{"compound": "gas-phase dissociative electron attachment e⁻ + NiH(dmamp) → Ni(dmamp)⁻ + H", "system": "dmamp: 1-dimethylamino-2-methyl-2-propoxo", "method": "ωB97M-V//ωB97X-D3(BJ)", "remark": "not checked against measurements; a ground state's spin is unsure", "thermodynamic threshold energy at 0 K [eV]": 2.57}
{"compound": "clean m-HfO2(001)", "system": "C atom (in C4H13N2Si; bonded to 3 H and N; one of 4 alike) of reacted SiH(NMe2)3 (split into C4H13N2Si (on Hf and O) and C2H6N (on Hf)), areal coverage of 0.95 per square nanometer", "method": "PBEsol ΔSCF on r²SCAN+rVV10 geometries", "remark": "its lab check passed, but had no case like this; the surface is metastable, as it has a lower form; other products may be lower", "C 1s binding energy (referenced to the vacuum level of the adsorbate-free surface, calibrated to one measured line) [eV]": 291.28}
{"compound": "clean Si(111)-2×2 with adatoms", "system": "reaction Si3H8(g) → SiH(SiH3)2* + H* (dissociative adsorption; SiH(SiH3)2 goes to the Si adatom and H to the Si rest atom) at an adatom and the nearest rest atom (bare Si and bare Si), 1.54 nm² cell", "method": "RPBE//r²SCAN+rVV10", "remark": "r2SCAN+rVV10 missed its lab check on barriers", "forward barrier from the adsorbed state [eV]": 0.67, "transition-state energy relative to the separated reactants [eV]": 0.90, "Ea (reverse) [eV]": 2.31, "overall ΔE‡ (greatest rise from any state to any that follows it) [eV]": 0.90}
{"compound": "Si2Cl6(ad) → SiCl2SiCl3(ad) + Cl(ad) on Ni-terminated δ-Ni2Si(100) (axis lengths b < a < c) with Ni precoverage 22.9 nm⁻²", "system": "surface cell area 1.05 nm²", "method": "harmonic transition-state theory on RPBE//rev-vdW-DF2", "remark": "the saddle is mainly another motion than the bond's breaking; may be too fast, as any rise to the separated fragments isn't counted", "common logarithm of the reaction probability per molecule striking the surface from the gas at 300 °C": -11.0}
{"compound": "SiO2 on (11-20) 4H-SiC", "system": "C atom (bonded to 3 Si at 1.79 to 1.80 Å; 2.1 Å from the defect's centre; 3.6 Å into the 4H-SiC from the interface) at a Si vacancy (charge -2; spin moment 2 μB; 5.3 Å into the 4H-SiC from the interface) in a stack", "method": "PBEsol ΔSCF on HSE06 geometries", "remark": "atoms' shifts narrowly missed their lab check; one small model of the interface", "initial-state term of the C 1s XPS chemical shift, measured from the mean peak position within the 4H-SiC of the defect-free model [eV]": -1.89, "screening contribution to the C 1s binding-energy shift, referenced to the average peak position inside the 4H-SiC without the defect [eV]": -0.44}
{"compound": "Ge-capped Si(001)-(2×1) surface, otherwise clean", "system": "reaction BCl* → B* + Cl* (decomposition of an adsorbed fragment; the group's Cl moves to a surface Ge atom that is two bonds from its site) bridging the two atoms of one dimer (Ge and Ge), 2.36 nm² supercell", "method": "r²SCAN+rVV10", "remark": "the reference surface isn't in its lowest form", "change in the supercell dipole moment along the outward surface normal from the pre-reaction surface to the TS [e Å]": -0.22, "transition-state Hirshfeld charge of the reacting germanium atom [e]": 0.09, "transition-state Hirshfeld charge of the reacting boron atom [e]": -0.05, "transition-state Hirshfeld charge of the reacting chlorine atom [e]": -0.12}
{"compound": "α-cristobalite SiO2(101) with 4.9 single silanols per nm²", "system": "etch step (*O)3Si(OH) + HF(g) + NH3(g) → (*O)3SiF + H2O(g) + NH3(g) (HF replacing OH, with NH3 as the proton's relay), 1.63 nm² cell", "method": "ωB97M-V//r²SCAN+rVV10 with a CCSD(T) cluster correction", "remark": "r2SCAN+rVV10 missed its lab check on barriers; a higher saddle may lie on the way; the saddle covers only a later part of the step; the saddle covers only part of the step", "reverse activation energy from the adsorbed products [eV]": 0.80}
{"compound": "BN", "space_group": "F-43m", "system": "Ta_i defect", "method": "r²SCAN", "remark": "the spin is unsure; a lower state may be missing; the guest may have taken a host atom's site", "number of unpaired spins in charge state +3": 0.0, "number of unpaired spins in charge state +1": 0.0, "number of unpaired spins in charge state 0": 1, "Ta local moment for q = 0 (PAW sphere) [μ_B]": 0.55}
{"compound": "amorphous Ga-Zn oxide (Ga:Zn = 2:1)", "system": "Ga atom (bonded to 4 O; 2.73 Å from the defect) at an O vacancy (charge +2; the missing O was bonded to 3 Ga; nearest metals Ga at 2.7 Å, Ga at 2.7 Å, Ga at 3.3 Å, Zn at 3.3 Å and Ga at 3.3 Å)", "method": "LAK on r²SCAN geometries", "remark": "such values missed their lab check; a learned potential made the glass", "⁷¹Ga quadrupole coupling constant (C_Q) [MHz]": 31.5}
{"compound": "Nb4N3", "space_group": "I4/mmm", "system": "dissolved Sn, rich limits set by the pure elements or spontaneous vacancies, ignoring other compounds", "method": "RPBE on r²SCAN geometries", "remark": "not checked against measurements", "equilibrium activation energy for diffusion by the interstitial mechanism, relative to its most stable site (Nb-rich limit) [eV]": 5.82, "equilibrium activation energy for diffusion by the interstitial mechanism, relative to its most stable site (N-rich limit) [eV]": 7.19}
{"compound": "bixbyite In2O3", "space_group": "Ia-3", "system": "interstitial Ni, charge +2, 2 unpaired electrons, no free-carrier scattering, 1e20 defects/cm³", "method": "PBEsol (partly with r²SCAN force constants) + T-matrix and Boltzmann transport", "remark": "the same calculation in r2SCAN missed its lab check on dopants that give free carriers; the defect's scattering is probably a little low; leaves out scattering by the defect's spin or reorientation", "average defect scattering rate of 0.5 THz phonons from the force-constant difference alone [ns⁻¹]": 0.051, "average defect scattering rate of 1 THz phonons from the force-constant difference alone [ns⁻¹]": 0.91, "average defect scattering rate of 1.5 THz phonons from the force-constant difference alone [ns⁻¹]": 5.6, "average defect scattering rate of 2 THz phonons from the force-constant difference alone [ns⁻¹]": 23, "average defect scattering rate of 3 THz phonons from the force-constant difference alone [ns⁻¹]": 85, "average defect scattering rate of 4 THz phonons from the force-constant difference alone [ns⁻¹]": 93}
{"compound": "bare Ta(110)", "system": "surface Ta atom (bonded to 10 Ta, and to F and 3 C of the adsorbate; 0.1 Å above the adsorbate-free surface's top heavy atom) beside reacted hexafluorobutadiene (split into 4 × F (on Ta) and C4F2 (on Ta)), coverage 0.81 per nm²", "method": "RPBE ΔSCF on r²SCAN+rVV10 geometries", "remark": "its lab check passed, but had no case like this; other products may be lower", "Ta 4f7/2 binding energy (referenced to the Fermi level, calibrated to one measured line) [eV]": 22.50, "Ta 4f7/2 chemical shift referenced to the substrate's own Ta 4f7/2 line [eV]": 0.94}